pyrite-type PdS<sub>2</sub> (Pa-3); DFT-PBEsol (remark: doubtful: it includes the strain energy of another functional's geometry); formation energy from the elements -0.29 eV per atom [experiment: PdS2 (Pbca): formation enthalpy -81.2 kJ/mol (298 K)]
Mg<sub>2</sub>ZnO<sub>3</sub> (Immm), (001) slab, 18.1 Å thin film; DFT-HSE06; calculated band-gap energy 2.89 eV
ordered Mg<sub>0.25</sub>Zn<sub>0.75</sub>O (R3m); DFT (LDA) (remark: doubtful: it includes the strain energy of another functional's geometry); formation energy from the elements -1.90 eV per atom
MgPbO2 (P4/nmm), neutral Mg-on-Pb antisite, 32-atom cell, from the pure elements; revPBE (remark: doubtful: it includes the strain energy of another functional's geometry); defect formation enthalpy ΔH<sub>f</sub> -2.23 eV
graphite (C) (P6<sub>3</sub>/mmc), neutral native C interstitial (C<sub>i</sub>), 36-atom supercell; rev-vdW-DF2; maximum atomic displacement in the host lattice 0.759 angstrom
Hf4NbN5 (R-3m), Ta substituting for Hf (site 1 of 2), 8.33% Ta; DFT-r2SCAN; DOS near E<sub>F</sub> (about ±0.4 eV) 0.281 states/eV per atom
AgCuSn (I4/mmm), (001) slab, 18.9 Å thin film; DFT (LDA); work function φ 4.72 eV
AsP<sub>3</sub>Nb<sub>4</sub>O<sub>16</sub> (P1); DFT-PBEsol; energy of mixing ΔE<sub>mix</sub> (reference states: AsNbO<sub>4</sub> and PNbO<sub>4</sub>, both in space group Pna21) -3.074 meV per atom
NaYS<sub>2</sub> (R-3m), neutral vacant Y site (Va<sub>Y</sub>), relative to the pure elements, supercell of 28 atoms; DFT-PBEsol; defect formation enthalpy ΔH<sub>f</sub> 9.97 eV
In<sub>2</sub>CO (R3m), (11-20) slab, 5.5 Å thin film; DFT-PBE; surface energy 0.94 J m⁻²
NiCu (P-6m2), (11-20) surface, 6.2 Å film; DFT-PBEsol; DOS near E<sub>F</sub> (about ±0.2 eV) 1.235 states/eV per atom
HfZr<sub>2</sub>Se<sub>6</sub> (R-3); PBE+D3(BJ); a 6.459 angstrom; length of lattice vector c 18.16 angstrom; ρ 6.339 g cm⁻³; average nearest-neighbor distance 2.670 angstrom; average layer-to-layer distance 6.053 angstrom